Simulation summary

r²SCAN predicts that Sc$_{10}$Sb$_3$Te$_3$ (space group #189) has a DOS at the Fermi level of 0.49 per eV per atom.
HSE predicts that C$_{15}$H$_6$CuN$_7$S (space group #31) has a computed band-gap energy of 1.8 eV.
r²SCAN predicts that Na$_2$Hg$_2$IrO$_6$ (space group #12) has a computed minimum direct band gap of 0.84 eV and a computed band gap with SOC of 0.69 eV.
r²SCAN gives Sc4GePTe2 (space group P2/m) an elastic constant C$_{46}$ of 14.8 GPa.